Calculated properties

TiGeSi [Cmcm], (151) slab; r²SCAN; work function 4.27 eV
SrTeS₃ [Pna2₁]; r²SCAN+rVV10; volume 26.7 Å³ per atom
Sc2Ti3Ge4 [Pnma], (001) surface; r²SCAN; work function 4.03 eV
Li-Cu compound Li₆Cu₇ [R3̄m], (0001) slab; r²SCAN (remark: on (0001), O next to Li, H to Cu); energy of H2O's fragments side by side in r2SCAN -2.71 eV
Sc16Mg32Cu16N [P4/mmm], no spin; r²SCAN; volume 19.2 Å³ per atom
sodium copper hydride (Na₃Cu₂H₆) [I4/mmm]; r²SCAN; density 2.99 g/cm³; energy above competing phases 42 meV/atom; cohesive energy 2.42 eV/atom; states at Fermi level 0.05 per eV per atom
barium aluminum telluride (BaAl₂Te₄) [P4/nbm]; derived from HSE06, and from the study of doping limits (r²SCAN, against HSE06's band edges); span between the two doping limits 2.28 eV
AgScW2O8 [P2/c]; an optimally tuned hybrid with spin-orbit coupling; computed band gap 3.74 eV